Formula, Symmetry, Case, Functional, Remark, Result
"Si₃N₄ (amorphous, surface NH₂: 4.3 nm⁻², surface NH: 4.3 nm⁻²)", -, "etch step (*N)2(*NH)SiF + HF(g) → (*N)(*NH)SiF2 + *NH (HF breaking the Si-N back bond (to *N)), at the Si that starts bonded to F at 1.61, N at 1.70, N at 1.78 and N at 1.82 Å, whose 1.78 Å bond breaks, 1.16 nm² cell", transition-state theory on HSE06-D3(BJ)//r2SCAN+rVV10, "r2SCAN+rVV10 missed its lab check on barriers; a higher saddle may lie on the way; a proton is already shared or passed in the adsorbed state; its edge-sharing tetrahedra may be unusually reactive; one patch of a glass that a learned potential made; one site of one small amorphous model; the surface is metastable, as it has a lower form", log10(k/s⁻¹) for barrier crossing from the adsorbed state at 25 °C -12.8; log10(k/s⁻¹) for barrier crossing from the adsorbed state at 250 °C -1.8; log10(k/s⁻¹) for barrier crossing from the adsorbed state at 600 °C 4.1
tetragonal Hf1 O4 Si1, I4₁/amd, "V_O–La_Hf complex, charge -2, spin 1/2, about Cs symmetry, nucleus: Si with 3 O at 1.70 to 1.72 Å, 2.99 Å from the atom with the most spin", hybrid DFT (HSE06), the isotropic part lacks core polarization, Fermi-contact hyperfine coupling a for silicon-29 -80.2 MHz; silicon-29 dipolar hyperfine coupling constant (A∥ − A_iso)/2 -11.9 MHz
manganese cluster of 5 atoms on Ru(0001) precovered with a complete H layer in fcc threefold hollows, -, -, r2SCAN+rVV10, "this method missed its lab check; reactions weren't searched for, so a lower one may exist", energy of the configuration with broken surface bonds relative to the lowest-energy intact one -1.82 eV
Ag at the Σ9 (114)[1-10] symmetric tilt grain boundary in fcc Rh, -, "substituting for Rh, 0.82 solute atoms per nm²", LAK + Landauer transport, the same calculation in r2SCAN missed its lab check on pure metals' clean boundaries; may not be converged, solute-induced increase in specific grain boundary resistance 0.042 fΩ m²; RA product 0.441 fΩ m²; electron reflection coefficient R (mean) 51.3 %; area-normalized Landauer conductance 1.164 ×10¹⁵ S/m²
"hydroxylated α-cristobalite SiO₂(101) (single silanols, 4.9 OH/nm²)", -, "O atom (in C3H9O4Si; bonded to O and C; accepting an H bond from O) of the adsorbed product of the step O-SiMe2(OMe)* + O3 → O-SiMe(OMe)(OOOMe)* (earlier: SiMe2(OMe)2 binds at O-H and loses OMe as MeOH), coverage 0.61 per nm²", HSE06 ΔSCF on r2SCAN+rVV10 geometries, "its lab check passed, but had no case like this; the product may have lower forms", binding energy E_b of the oxygen 1s level with respect to the vacuum level of the surface without adsorbates (calibrated to one measured line) 540.02 eV; binding energy offset of the oxygen 1s photoemission peak from the substrate's own peak 2.07 eV
one Ga atom on free-standing monolayer InSe with one Se vacancy in the upper face, -, -, RPBE on r2SCAN+rVV10 geometries, not checked against measurements; a trap on the path costs more to leave, "crossing barrier from the upper face to the lower face, with the landed adatom as initial state 1.55 eV; penetration barrier from below, relative to the landing site 1.67 eV"
amorphous In-Ga mixed oxide with a molar In-to-Ga ratio of 2:1, -, "In atom (bonded to 5 O; to 4 O without the defect; 3.74 Å from the defect) at an O vacancy (charge 0; the missing O was bonded to 4 In; nearest metals In at 1.7 Å, In at 1.9 Å, In at 2.3 Å, In at 2.4 Å and Ga at 3.5 Å)", HSE06 on r2SCAN geometries, "such values missed their lab check, which had only other elements; a learned potential made the glass; it may ionize in a larger cell", ¹¹⁵In NMR quadrupolar coupling parameter C_Q 174 MHz
wurtzite AlN, P6₃mc, "Ta_Al, charge 0, spin 1, about C3v symmetry, nucleus: Ta with 5 N at 2.04 to 2.65 Å, part of the defect and with the most spin", PBEsol on HSE06 geometries, "transition-metal guests' couplings missed their lab check; much of the isotropic part may be the PAW potential's error; the PAW potential made test molecules' isotropic parts too large; the orbital term is left out, and may be large; the isotropic part lacks core polarization", A_iso(¹⁸¹Ta) -195 MHz
amorphous In-Ga-Zn-O (In:Ga:Zn = 4:2:3), -, "In atom (bonded to 5 O; 3.99 Å from the defect) (the lower in coupling of 2 such) at an O vacancy with one H 2.2 Å away (charge -1; as H on metal; the missing O was bonded to 1 In, 1 Ga and 2 Zn; the metals nearest to the vacant site are Zn at 1.4 Å, Ga at 1.5 Å, Zn at 2.0 Å, In at 2.4 Å and Zn at 3.4 Å)", HSE06 on r2SCAN geometries, "such values missed their lab check, which had only other elements; a learned potential made the glass; it may ionize in a larger cell; metals trap two of the electrons, and in HSE06 such forms are almost never as stable as charge +1", ¹¹⁵In NMR quadrupolar coupling parameter C_Q -178 MHz
nitrogen substituting for oxygen near the interface of amorphous Al₂O₃ on amorphous InGaZn₄O₇, -, "2.3 Å into the amorphous Al2O3 from interface 1, at a site bonded to 4 Al", hybrid DFT (HSE06), one site in one model; this method missed its lab check, "E(0/-1) − E_V, with E_V of amorphous InGaZn₄O₇ 1.90 eV; E_c − E(0/-1), amorphous InGaZn₄O₇ 0.58 eV; E(0/-1) − E_V, with E_V of amorphous Al₂O₃ 1.87 eV; E_c − E(0/-1), amorphous Al₂O₃ 3.56 eV"
amorphous In-Zn oxide (In:Zn = 1:2), -, "In atom (bonded to 5 O; 3.28 Å from the defect) at an O vacancy (charge 0; the missing O was bonded to 5 Zn; nearest metals Zn at 1.7 Å, Zn at 1.8 Å, Zn at 2.0 Å, Zn at 2.1 Å and Zn at 2.5 Å)", HSE06 on r2SCAN geometries, "such values missed their lab check, which had only other elements; a learned potential made the glass; it may ionize in a larger cell", ¹¹⁵In NMR quadrupolar coupling parameter C_Q -186 MHz
bixbyite In₂O₃, Ia-3, "Se_O, net spin 1 μB at charge +3 and 0 μB at charge +2, in a metastable form at charge +3", DD-r2SCAN, it has rearranged away from the named sites; one charge is never the lowest (negative U); such values missed their lab check, "structural relaxation energy of the q = +3 state from the atomic positions of the q = +2 state 0.71 eV; mean number of phonons emitted (Huang–Rhys factor) on relaxing in charge state +3 from the charge +2 geometry 24; effective phonon energy ħΩ in charge state +3, along the +3/+2 configuration coordinate 23 meV; structural relaxation energy of the q = +2 state from the atomic positions of the q = +3 state 0.97 eV; mean number of phonons emitted (Huang–Rhys factor) on relaxing in charge state +2 from the charge +3 geometry 30; effective phonon energy ħΩ in charge state +2, along the +3/+2 configuration coordinate 28 meV"